Calculated properties

| compound | symmetry | system | theory | remark | principal ²⁵Mg hyperfine value (smallest in size) [MHz] | principal ²⁵Mg hyperfine value (middle in size) [MHz] | principal ²⁵Mg hyperfine value (largest in size) [MHz] |
|---|---|---|---|---|---|---|---|
| cubic MgO (magnesium oxide) | Fm-3m, no. 225 | Zr on the Mg site, charge 0, spin 1, about D4h symmetry, nucleus: Mg with 6 O at 2.10 to 2.13 Å, 3.0 Å from the atom with the most spin, mean of 8 alike | HSE06 | the isotropic part lacks core polarization | 0.13 | 0.73 | 0.75 |